Computed values

Calculations on MgV2Ru3 (P4/mmm, no. 123) with DFT-r2SCAN yield a compression modulus of 196 GPa. Calculations on Cs8FeAu8I16Br7 (P1, no. 1) with r2SCAN+rVV10 yield a compression modulus of 16 GPa. Calculations on BiPd2Te2 (P63/mmc, no. 194) with DFT-r2SCAN yield a compression modulus of 42 GPa. With DFT-r2SCAN, we obtain for PbBiNi2O6 (R3, no. 146) a compression modulus of 136 GPa. Calculations on LiHC2O2 (P-1, no. 2) with r2SCAN+rVV10 yield a compression modulus of 43 GPa. Calculations on ordered HgTe0.8S0.2 (Imm2, no. 44) with r2SCAN+rVV10 yield a compression modulus of 45 GPa. Calculations on MgB9N (R-3m) with DFT-r2SCAN yield a compression modulus of 216 GPa. Calculations on LaFeNi8Ge4 (I4/mcm, no. 140) with DFT-r2SCAN yield a compression modulus of 163 GPa. Calculations on Th4Pd15Tl (P4/mmm, no. 123) with DFT-r2SCAN yield a compression modulus of 146 GPa. With DFT-r2SCAN, we obtain for Mn13Si2 (P-1, no. 2) a compression modulus of 58 GPa. Calculations on Zr4N5 (C2/m) with DFT-r2SCAN yield a compression modulus of 217 GPa. Calculations on K2MgHfO4 (P2/m, no. 10) with DFT-r2SCAN yield a compression modulus of 103 GPa. With DFT-PBEsol, we obtain for Zr6Pd7Al16 (Fm-3m) a compression modulus of 139 GPa. Calculations on InHf3N2 (P63/mmc) with DFT-PBEsol yield a compression modulus of 185 GPa. With r2SCAN+U, we obtain for Ba6La2Fe4O15 (Cc, no. 9) a compression modulus of 87 GPa. Calculations on GeIrSe (P21, no. 4) with r2SCAN+rVV10 yield a compression modulus of 153 GPa. With r2SCAN+U, we obtain for PbNi7Ta16O48 (P-1, no. 2) a compression modulus of 191 GPa. Calculations on NaZn(SO4)F (C2/c, no. 15) with r2SCAN+U yield a compression modulus of 71 GPa. Calculations on Hf2C (R-3m, no. 166) with DFT-r2SCAN yield a compression modulus of 141 GPa. Calculations on RbSn4O8 (I4/m, no. 87) with DFT-r2SCAN yield a compression modulus of 115 GPa. With r2SCAN+rVV10, we obtain for cubic perovskite BaPaO3 a compression modulus of 128 GPa. With r2SCAN+rVV10, we obtain for CuGePSe (R3m) a compression modulus of 81 GPa. With DFT-r2SCAN, we obtain for CeRhCd (Cmcm, no. 63) a compression modulus of 78 GPa. With DFT-r2SCAN, we obtain for Ba3PtZn2 (Pnma, no. 62) a compression modulus of 16 GPa. With DFT-r2SCAN, we obtain for Ti3TaC2 (R-3m, no. 166) a compression modulus of 167 GPa. With DFT-r2SCAN, we obtain for ZrTa11Si24 (C2, no. 5) a compression modulus of 190 GPa. Calculations on ZrNiPb (F-43m, no. 216) with r2SCAN+rVV10 yield a compression modulus of 127 GPa. With DFT-r2SCAN, we obtain for Ag2ZnSiS4 (I-4) a compression modulus of 68 GPa. With DFT-r2SCAN, we obtain for perovskite NdCu3Mn4O12 (Im-3) a compression modulus of 227 GPa. Calculations on GaSe2 (P-1, no. 2) with r2SCAN+D4 yield a compression modulus of 22 GPa. With DFT-r2SCAN, we obtain for CuGa3As2Te2 (P-4m2, no. 115) a compression modulus of 63 GPa. With DFT-r2SCAN, we obtain for W2B (tungsten hemiboride) (I4/mcm, no. 140) a compression modulus of 348 GPa.